First-principles data

An interstitial Pd atom in O3 W1 (No. 14) was studied in HSE06 (remark: a lower state may be missing; a charge may not be stable; this method missed its lab check on levels), where its zero-phonon transition energy for electron capture by the q = +4 defect equals 1.65 eV, its relaxation energy for electron capture in charge state +4 equals 1.15 eV, its average phonon energy ⟨ħω⟩ for electron trapping at a defect of charge +4 equals 58 meV and its classical barrier for electron capture by multiphonon emission at a center of charge +4 equals 0.06 eV.
An interstitial Ta atom in Al3 Ga1 P4 (No. 215) (alloy with an ordered atomic arrangement) was studied in r2SCAN with HSE06 band edges (remark: a lower state may be missing), where its zero-phonon transition energy for electron capture by the q = +2 defect equals 1.25 eV, its relaxation energy for electron capture in charge state +2 equals 0.16 eV, its average phonon energy ⟨ħω⟩ for electron trapping at a defect of charge +2 equals 34 meV, its lower bound on the HR factor for electron capture at charge +2 equals 4.8, its classical barrier for electron capture by multiphonon emission at a center of charge +2 equals 1.80 eV and its emission FWHM at 300 K for electron capture in charge state +2 equals 0.23 eV.
Within HSE06, a Pt dopant on a Sc site in cubic Sc2O3 (No. 206) (24d site, 6-fold O coordination, mean distance 2.12 Å) (remark: a charge may not be stable) is found to have a zero-phonon transition energy for hole capture by the q = -1 defect of 2.86 eV, a structural relaxation energy after a defect of charge -1 captures a hole of 1.16 eV, an average phonon energy for hole capture in charge state -1 of 49 meV, a lower bound to the Huang-Rhys S factor for hole capture at a centre in charge state -1 of 23.8, a classical activation barrier to radiationless hole capture at a centre of charge -1 of 0.63 eV and a luminescence band maximum for radiative capture of a hole by the defect with charge -1 of 1.71 eV.
Within r2SCAN with HSE06 band edges, Bi on B's site in BN (F-43m) (remark: not converged with the cell's size; an unsure finite-size correction) is found to have a zero-phonon transition energy for electron capture by the q = +2 defect of 3.14 eV, a relaxation energy for electron capture in charge state +2 of 0.59 eV, an average phonon energy ⟨ħω⟩ for electron trapping at a defect of charge +2 of 134 meV, a lower bound on the HR factor for electron capture at charge +2 of 4.4, a classical barrier for electron capture by multiphonon emission at a center of charge +2 of 2.75 eV and an emission FWHM at 300 K for electron capture in charge state +2 of 0.67 eV.
Within r2SCAN+rVV10 with HSE06 band edges + a polaron self-interaction correction, a Hf dopant on an Al site in Al2 As1 Sb1 (No. 115) (alloy with an ordered atomic arrangement) (remark: this method missed its lab check on levels) is found to have a zero-phonon transition energy for hole capture by the q = 0 defect of 1.13 eV, a structural relaxation energy after a defect of charge 0 captures a hole of 0.14 eV, an average phonon energy for hole capture in charge state 0 of 27 meV, a lower bound to the Huang-Rhys S factor for hole capture at a centre in charge state 0 of 5.1, a classical activation barrier to radiationless hole capture at a centre of charge 0 of 1.79 eV and a spectral width of the emission at T = 300 K (h⁺ capture, initial q = 0) of 0.21 eV.
Within HSE06, an Al dopant on a Ge site in Ge4 S3 Se1 (No. 2) (ordered alloy, Wyckoff position 2i, coordinated by 3 S at an average distance of 2.44 Å) (remark: a charge may not be stable; not checked against measurements) is found to have a zero-phonon transition energy for hole capture by the q = -1 defect of 0.82 eV, a structural relaxation energy after a defect of charge -1 captures a hole of 0.53 eV, an average phonon energy for hole capture in charge state -1 of 19 meV, a lower bound to the Huang-Rhys S factor for hole capture at a centre in charge state -1 of 27.2 and a classical activation barrier to radiationless hole capture at a centre of charge -1 of 0.04 eV.
An interstitial Mn atom in Hf1 O4 Zr1 (No. 65) was studied in DD-RSH-CAM (remark: a lower state may be missing; this method missed its lab check on levels), where its zero-phonon transition energy for electron capture by the q = +3 defect equals 3.49 eV, its relaxation energy for electron capture in charge state +3 equals 1.63 eV, its average phonon energy ⟨ħω⟩ for electron trapping at a defect of charge +3 equals 81 meV, its lower bound on the HR factor for electron capture at charge +3 equals 20.1, its classical barrier for electron capture by multiphonon emission at a center of charge +3 equals 0.53 eV and its emission peak energy for radiative electron capture in charge state +3 equals 1.86 eV.
Within DD-RSH-CAM, vanadium (V, which isn't a vacancy) on Cd's site in wurtzite CdSe (P63mc) (remark: this method missed its lab check on levels) is found to have a zero-phonon transition energy for hole capture by the q = 0 defect of 1.26 eV, a structural relaxation energy after a defect of charge 0 captures a hole of 0.52 eV, an average phonon energy for hole capture in charge state 0 of 22 meV, a lower bound to the Huang-Rhys S factor for hole capture at a centre in charge state 0 of 23.7, a classical activation barrier to radiationless hole capture at a centre of charge 0 of 0.27 eV and a luminescence band maximum for radiative capture of a hole by the defect with charge 0 of 0.74 eV.
An interstitial Pt atom in Ga1 P1 was studied in r2SCAN with HSE06 band edges (remark: a lower state may be missing), where its zero-phonon transition energy for electron capture by the q = +1 defect equals 1.81 eV, its relaxation energy for electron capture in charge state +1 equals 0.22 eV, its average phonon energy ⟨ħω⟩ for electron trapping at a defect of charge +1 equals 25 meV, its lower bound on the HR factor for electron capture at charge +1 equals 9.0, its classical barrier for electron capture by multiphonon emission at a center of charge +1 equals 2.84 eV and its emission FWHM at 300 K for electron capture in charge state +1 equals 0.26 eV.
Within DD-RSH-CAM, a Sb dopant on a Ti site in rhombohedral BaTiO3 (remark: this method missed its lab check on levels) is found to have a zero-phonon transition energy for hole capture by the q = 0 defect of 3.78 eV, a structural relaxation energy after a defect of charge 0 captures a hole of 1.12 eV, an average phonon energy for hole capture in charge state 0 of 81 meV, a lower bound to the Huang-Rhys S factor for hole capture at a centre in charge state 0 of 13.9, a classical activation barrier to radiationless hole capture at a centre of charge 0 of 1.57 eV and a luminescence band maximum for radiative capture of a hole by the defect with charge 0 of 2.66 eV.
A Ba dopant on an Al site in Al7 B1 N8 (No. 8) (ordered alloy, Wyckoff position 4b, coordinated by 4 N at an average distance of 1.90 Å) was studied in r2SCAN with HSE06 band edges + a polaron self-interaction correction (remark: a lower state may be missing; this method missed its lab check on levels), where its zero-phonon transition energy for electron capture by the q = 0 defect equals 3.28 eV, its relaxation energy for electron capture in charge state 0 equals 0.72 eV, its average phonon energy ⟨ħω⟩ for electron trapping at a defect of charge 0 equals 77 meV, its lower bound on the HR factor for electron capture at charge 0 equals 9.3, its classical barrier for electron capture by multiphonon emission at a center of charge 0 equals 2.30 eV and its emission FWHM at 300 K for electron capture in charge state 0 equals 0.58 eV.
Within HSE06, Ta on Sb's site in BiSbTe3 (P2/m) (an ordered alloy) (remark: an unsure finite-size correction; a charge may not be stable; this method missed its lab check on levels) is found to have a zero-phonon transition energy for hole capture by the q = +1 defect of 0.39 eV, a structural relaxation energy after a defect of charge +1 captures a hole of 0.10 eV, a luminescence band maximum for radiative capture of a hole by the defect with charge +1 of 0.30 eV and a spectral width of the emission at T = 300 K (h⁺ capture, initial q = +1) of 0.17 eV.